First-principles data

orthorhombic niobium subcarbide (Pnma); phonons alone in PBEsol, at 300 K; electron mean free path at room temperature 10.1 nm
monoclinic NO$_5$Sc$_5$ (C2/m); phonons alone in PBEsol, at 300 K; electron mean free path at room temperature 9.1 nm
Pd5InAs (P4/mmm); phonons alone in PBEsol, at 300 K; electron mean free path at room temperature 31.8 nm
Sn2Te3 (P-3m1); phonons alone in PBEsol, at 300 K; electron mean free path at room temperature 6.2 nm
antiperovskite Sc3InN (Pm-3m); phonons alone in PBEsol, at 300 K; electron mean free path at room temperature 10.8 nm
trigonal Al$_2$Ni$_4$Ti$_3$ (P$\bar{3}$m1); phonons alone in PBEsol, at 300 K; electron mean free path at room temperature 2.1 nm
tetragonal NZr$_2$ (P4$_2$/mnm); phonons alone in PBEsol, at 300 K; electron mean free path at room temperature 7.2 nm
tetragonal Te$_4$Zr$_5$ (I4/m); phonons alone in PBEsol, at 300 K; electron mean free path at room temperature 4.0 nm
hexagonal Pd$_3$Pt$_3$Ti$_2$ (P6$_3$/mmc); phonons alone in PBEsol, at 300 K; electron mean free path at room temperature 18.8 nm
monoclinic BeSe$_5$Y$_6$ (C2/m); phonons alone in PBEsol, at 300 K; electron mean free path at room temperature 7.3 nm
tetragonal PPd$_5$Zn (P4/mmm); phonons alone in PBEsol, at 300 K; electron mean free path at room temperature 12.2 nm
hexagonal Ba$_2$NiSi$_3$ (P$\bar{6}$2m); phonons alone in PBEsol, at 300 K; electron mean free path at room temperature 3.9 nm
cubic La$_3$Te$_4$ (I$\bar{4}$3d); the Boltzmann equation for a metal (on r2SCAN's electron-phonon coupling, with PBEsol's spin-orbit correction); electron mean free path at room temperature 1.3 nm; electron-phonon resistivity ρ$_e$-ph at room temperature 271.71 micro-ohm cm; line resistivity at 8 nm linewidth and 300 K (square cross-section, r2SCAN with any spin-orbit coupling correction) 302.3 micro-ohm cm; τ$_{Drude}$ (300 K, r2SCAN, SOC-corrected where applicable) 4.6 fs; maximum-to-minimum directional resistivity ratio from r2SCAN with any spin-orbit coupling correction 1.00; phonon-limited resistivity at room temperature along the most conductive direction (r2SCAN, with any spin-orbit correction) 271.71 micro-ohm cm [experiment: resistivity = 250 μΩ cm (300 K)]
MoPt2Si3 (Pmc21); phonons alone in r2SCAN, at 300 K; electron mean free path at room temperature 12.1 nm
ScHf6N8 (Fm-3m); phonons alone in PBEsol, at 300 K; electron mean free path at room temperature 11.5 nm
rhombohedral CaN$_2$Ta (R$\bar{3}$m); phonons alone in PBEsol, at 300 K; electron mean free path at room temperature 3.0 nm